Computed values

[rev-vdW-DF2] overlayer of Cl atoms on ε-TaN(10-11) (N termination), simulation cell of 1.12 nm² in the surface plane (remark: the surface itself rearranges): electron work function at a surface coverage of 10.7 nm⁻² = 5.68 eV, Bader net charge per adsorbed species (mean) at 10.7/nm² = -0.53 e, electron work function at a surface coverage of 12.5 nm⁻² = 5.79 eV, Bader net charge per adsorbed species (mean) at 12.5/nm² = -0.54 e